Simulation summary

crystal	symmetry	case	functional	remark	result
TlRbLi2TeSe	Pm	+3% biaxial strain in the (001) plane	PET-OMat-S (machine-learned potential)	-	strain energy 5.488 meV atom⁻¹; average in-plane normal stress (+ tensile, − compressive) 0.934 GPa
cubic Pb3SiO	Pm-3m	-	LDA	-	formation energy per atom -0.1 eV/atom
rhombohedral V3W3RhGa	R3	-	PET-OMat-S (machine-learned potential)	-	second-order elastic constant C44 118.5 GPa; Poisson's ratio (Voigt–Reuss–Hill average) 0.307; longitudinal acoustic velocity (polycrystalline average) 5.374 km/s; S-wave velocity of the polycrystalline material 2.837 km/s; θ_D from elastic constants 386.1 K
monoclinic Cu4ScInAl2S4Se4	C2	under biaxial strain of +1% in the (100) plane	r2SCAN	-	maximum first-shell Al–neighbour separation r_max 2.403 Å; relative change in the (100) interplanar spacing -0.903 %
cubic MoPd	Pm-3m	-	WC	doubtful: it includes the strain energy of another functional's geometry	energy relative to the Pmma phase 501.8 meV atom⁻¹
La4IrO7	C2/m	-1.5% uniaxial strain along [010]	BEEF-vdW	-	DOS near E_F (about ±0.4 eV) 0.177 states/eV per atom
orthorhombic MgHg2Te3	Imm2	-	LMBJ	-	electron effective mass 0.10 m_0
orthorhombic TaCoNiAl5	Pmm2	-	MACE-MPA-0 (machine-learned potential)	-	bulk elastic modulus 147 GPa
tetragonal Mg2Hf2Ti	I4/mmm	-	r2SCAN	-	average volume per atom 21 Å^3/atom
tetragonal AgCu	P4/mmm	uniaxially strained by -2% along [100]	BEEF-vdW	doubtful	mean Fermi velocity ⟨v_F⟩ 11.58 10⁵ m/s
monoclinic C7H3F2As	P21/m	-	LDA	-	electron effective mass 2.95 m_0
monoclinic K6Fe2O5	Cm	uniaxially strained by +1.6% along [001]	HSE06	-	total magnetic moment per atom 0.0 μ_B/atom